| Compound | Space group | System | Method | Remark | Result |
|---|---|---|---|---|---|
| MgCdZn₂Se₄ | I-42m, No. 121 | (1 1 0) surface plane | r²SCAN | - | surface formation energy 0.43 J/m^2 |
| BaYAgTe₃ | Cmcm, No. 63 | - | G₀W₀@HSE06 with spin-orbit coupling | - | E_inv (G0W0, negative for inverted bands) 1.96 eV; G0W0 class margin 1.96 eV |
| Li₂Cr₂O₇ | C2/c, No. 15 | - | HSE06 | - | computed minimum vertical gap between the valence and conduction bands 3.90 eV |
| CuCdAlTe₃ | I-42d, No. 122 | - | HSE06 | - | computed bandgap 1.83 eV |
| LiZrGa | P4/nmm | - | r²SCAN | - | total magnetic moment per atom 0.00 Bohr magnetons per atom |
| rock salt YAs | - | - | the relaxation of a second structure type (r²SCAN) | - | ΔEg^DFT (initial phase → ZB phase) 1.91 eV; volume difference of the zinc-blende polymorph relative to the original structure 36.0 % |
| V3In2C | P4132 | - | r²SCAN | the magnetic order is undecided | total magnetic moment per atom 0.01 Bohr magnetons per atom |
| AgMnAs₂O₇ | C2, No. 5 | - | HSE06 | - | computed bandgap 1.84 eV |
| Th5SiSe4 | Immm | - | r²SCAN | - | total magnetic moment per atom 0.00 Bohr magnetons per atom |
| Fe2Si | P-3m1 | (01-12) surface | r²SCAN | - | work function Φ 4.70 eV |
| Tl₂S | P-3m1, No. 164 | - | r²SCAN | - | total magnetic moment per atom 0.00 Bohr magnetons per atom |
| Ba₂MgFe₂B₂P₄O₁₈ | P1, No. 1 | - | r²SCAN+U | - | computed bandgap 3.19 eV |
| Co3(AsO4)2·8H2O | C2/m | - | r²SCAN+U+rVV10 | - | incompressibility 50 GPa |
| Fe3C-type Pd₃Si | - | - | r²SCAN | - | total magnetic moment per atom 0.00 Bohr magnetons per atom |
| Ti₃RhC₂ | P6₃/mmc, No. 194 | - | LDA | - | total magnetic moment per atom 0.00 Bohr magnetons per atom |
| Ga₃Se | R-3m, No. 166 | - | r²SCAN | - | total magnetic moment per atom 0.00 Bohr magnetons per atom |